excess Ga atom in non-crystalline Cu50Zr50, initial guess: largest voids, structure relaxed, mean across sites
functional: DFT (r2SCAN)
remark: not checked against measurements; a learned potential made the glass
solution energy (against bulk Ga): -0.68 eV

CH3CH2OH* → CH3CH2O* + H* on Ru(0001) precovered with 1.3 cod nm⁻², 1.59 nm² cell, cod: 1,5-cyclooctadiene
functional: RPBE//rev-vdW-DF2
reverse activation barrier from the separately adsorbed products: 1.24 eV